Simulation summary

We ran r2SCAN-D4//ωB97X-D3(BJ) on gaseous Mo(MeCp)(CO)(NO) (name: carbonyl(methylcyclopentadienyl)(nitrosyl)molybdenum) (remark: not checked against measurements; the double hybrid and the other functionals disagree) and found that its vertical ionization energy is 7.06 eV and its adiabatic ionization energy is 7.00 eV.
When gaseous GaMeF (name: fluoro(methyl)gallium) is calculated with B2GP-PLYP-D3(BJ)//ωB97X-D3(BJ) (remark: not checked against measurements), the vertical ionization energy is 8.34 eV, the adiabatic ionization energy is 7.25 eV, the vertical electron affinity is 1.23 eV, the adiabatic electron affinity is 1.59 eV and the anion vertical detachment energy is 1.82 eV.
When gaseous SiMe3(nBu) (name: butyltrimethylsilane) is calculated with r2SCAN-D4//ωB97X-D3(BJ) (remark: not checked against measurements), the vertical ionization energy is 9.20 eV and the adiabatic ionization energy is 8.39 eV.
We ran ωB97M-V//ωB97X-D3(BJ) on gaseous Si(O)Me (name: methyloxosilicon) (remark: not checked against measurements) and found that its vertical ionization energy is 8.90 eV, its adiabatic ionization energy is 8.09 eV, its vertical electron affinity is 1.63 eV, its adiabatic electron affinity is 1.92 eV and its anion vertical detachment energy is 2.04 eV.
We ran ωB97M-V//ωB97X-D3(BJ) on gaseous Ir(PH3) (name: (phosphine)iridium) (remark: not checked against measurements) and found that its vertical ionization energy is 7.40 eV, its adiabatic ionization energy is 7.26 eV and its vertical electron affinity is 0.41 eV.
When gaseous MoCl3(OEt) (name: trichloro(ethoxo)molybdenum) is calculated with ωB97M-V//ωB97X-D3(BJ) (remark: not checked against measurements), the vertical ionization energy is 8.48 eV, the adiabatic ionization energy is 8.08 eV, the vertical electron affinity is 1.47 eV, the adiabatic electron affinity is 2.49 eV and the anion vertical detachment energy is 3.34 eV.
When gaseous Mo(O2CH)3 (name: tris(formato)molybdenum) is calculated with B2GP-PLYP-D3(BJ)//ωB97X-D3(BJ) (remark: not checked against measurements), the vertical ionization energy is 8.79 eV, the adiabatic ionization energy is 8.05 eV, the vertical electron affinity is 0.29 eV, the adiabatic electron affinity is 1.26 eV and the anion vertical detachment energy is 3.38 eV.
When gaseous Al(NEt2)2 (name: bis(diethylamido)aluminium) is calculated with PBE0-D3(BJ)//ωB97X-D3(BJ) (remark: not checked against measurements), the vertical ionization energy is 6.80 eV, the adiabatic ionization energy is 5.48 eV, the vertical electron affinity is 0.53 eV, the adiabatic electron affinity is 1.11 eV and the anion vertical detachment energy is 1.43 eV.
We ran r2SCAN-D4//ωB97X-D3(BJ) on gaseous C2F5Cl (name: chloropentafluoroethane) (remark: this method's mean absolute error is over its lab check's limit) and found that its vertical ionization energy is 12.37 eV.
We ran B2GP-PLYP-D3(BJ)//ωB97X-D3(BJ) on gaseous IMe (name: 1,3-dimethylimidazol-2-ylidene) and found that its vertical ionization energy is 8.10 eV and its adiabatic ionization energy is 7.69 eV.
When gaseous SiCl(NH2)2 (name: diamidochlorosilicon) is calculated with CCSD(T)//ωB97X-D3(BJ) (remark: not checked against measurements), the vertical ionization energy is 7.77 eV, the adiabatic ionization energy is 6.16 eV, the vertical electron affinity is 0.72 eV, the adiabatic electron affinity is 1.59 eV and the anion vertical detachment energy is 2.85 eV.
We ran PBE0-D3(BJ)//ωB97X-D3(BJ) on gaseous AlMe2 (name: dimethylaluminium) (remark: not checked against measurements) and found that its vertical ionization energy is 7.05 eV, its vertical electron affinity is 0.50 eV, its adiabatic electron affinity is 0.77 eV and its anion vertical detachment energy is 1.00 eV.
We ran r2SCAN-D4//ωB97X-D3(BJ) on gaseous InF2(NH2) (name: amidodifluoroindium) (remark: not checked against measurements) and found that its vertical ionization energy is 10.49 eV, its adiabatic ionization energy is 9.61 eV, its vertical electron affinity is 0.73 eV, its adiabatic electron affinity is 1.75 eV and its anion vertical detachment energy is 2.87 eV.
We ran B2GP-PLYP-D3(BJ)//ωB97X-D3(BJ) on gaseous RuO3F (name: fluorotrioxoruthenium) (remark: not checked against measurements; the double hybrid and the other functionals disagree) and found that its vertical ionization energy is 9.21 eV and its adiabatic ionization energy is 9.08 eV.
When gaseous SiHF2Cl (name: chlorodifluorosilane) is calculated with CCSD(T)//ωB97X-D3(BJ), the vertical ionization energy is 12.88 eV and the adiabatic ionization energy is 12.21 eV.
When gaseous ZnHF (name: fluorohydridozinc) is calculated with CCSD(T)//ωB97X-D3(BJ) (remark: not checked against measurements), the vertical ionization energy is 12.65 eV, the adiabatic ionization energy is 12.17 eV, the adiabatic electron affinity is 0.00 eV and the anion vertical detachment energy is 1.01 eV.
We ran B2GP-PLYP-D3(BJ)//ωB97X-D3(BJ) on gaseous GeMe2(OH)2 (name: dihydroxydimethylgermane) (remark: not checked against measurements) and found that its vertical ionization energy is 10.52 eV and its adiabatic ionization energy is 9.53 eV.
When gaseous HfCl4(NMe3) (name: tetrachloro(trimethylamine)hafnium) is calculated with PBE0-D3(BJ)//ωB97X-D3(BJ) (remark: not checked against measurements), the vertical ionization energy is 10.25 eV, the adiabatic ionization energy (the cation is in loosely held pieces) is 8.28 eV, the vertical electron affinity is 0.29 eV, the adiabatic electron affinity is 0.62 eV and the anion vertical detachment energy is 1.40 eV.
We ran r2SCAN-D4//ωB97X-D3(BJ) on gaseous GeH(SiH3) (name: hydrido(silyl)germanium) (remark: this method's mean absolute error is over its lab check's limit) and found that its vertical ionization energy is 8.70 eV.
We ran ωB97M-V//ωB97X-D3(BJ) on gaseous Me2SO2 (name: dimethyl sulfone) and found that its vertical ionization energy is 10.86 eV and its adiabatic ionization energy is 10.49 eV.
We ran CCSD(T)//ωB97X-D3(BJ) on gaseous SnH3I (name: trihydridoiodotin) (remark: not checked against measurements) and found that its vertical ionization energy is 9.50 eV, its adiabatic ionization energy is 9.16 eV and its adiabatic electron affinity is 0.87 eV.
When gaseous HfF3(OH) (name: trifluoro(hydroxo)hafnium) is calculated with B2GP-PLYP-D3(BJ)//ωB97X-D3(BJ) (remark: not checked against measurements), the vertical ionization energy is 12.99 eV, the adiabatic ionization energy is 12.03 eV, the adiabatic electron affinity is 0.03 eV and the anion vertical detachment energy is 1.81 eV.
When gaseous Ge(SiH3)2 (name: bis(silyl)germanium) is calculated with PBE0-D3(BJ)//ωB97X-D3(BJ), the vertical ionization energy is 8.49 eV.
We ran CCSD(T)//ωB97X-D3(BJ) on gaseous Te(OEt)2 (name: diethoxotellurium) (remark: not checked against measurements) and found that its vertical ionization energy is 8.12 eV, its adiabatic ionization energy is 7.79 eV, its adiabatic electron affinity is 1.12 eV and its anion vertical detachment energy is 2.78 eV.